Simulation summary

compound	symmetry	system	functional	remark	result
Sr2NiGe	R3m	Al substituting for Ge, 1 in 7	r2SCAN	-	ΔE_sub 1.03 eV
Lu4S3O4	Amm2, #38	-	MACE-MPA-0 (machine-learned potential)	-	ΔH_f -2.98 eV/atom
B4 magnesium sulfide	-	(11-20) surface plane, 18.1 Å film	r²SCAN+D4	-	calculated minimum direct band gap 4.120 eV
ordered Cd0.625Hg0.375Te	Cm, #8	-	r2SCAN	-	a-axis lattice constant 8.041 angstrom; cell parameter along the b axis 4.643 angstrom; c-axis lattice parameter 30.41 angstrom
BiAg6Mg	P-6m2, #187	neutral Ag monovacancy (site 1 of 2), 24-atom cell, from the pure elements	HSE06	doubtful: it includes the strain energy of another functional's geometry	E_form 0.46 eV
AlGa2InIrCa	Pmma, #51	-	PBEsol	-	mean atomic volume 19.0 Å3/atom
AlSc3O6	Cmc21, #36	-	LDA	doubtful: it includes the strain energy of another functional's geometry	ΔH_f -3.74 eV/atom
PtCaGeSi2	I4mm, #107	(100) surface plane, 10.7 Å film	LDA	doubtful: it includes the strain energy of another functional's geometry	surface energy 1.07 J/m^2